{"compound": "NbW3S8", "space_group": "C2/m", "method": "LDA", "remark": "doubtful: it includes the strain energy of another functional's geometry", "energy of mixing from NbS2 and WS2 in the P-3m1 structure [meV/atom]": -8.308}
{"compound": "WNbS4", "space_group": "#10", "method": "GFN1-xTB (tight binding)", "remark": "doubtful: the cell and its end members may not have kept one structure", "energy of mixing from NbS2 and WS2 in the P-3m1 structure [meV/atom]": -28.44}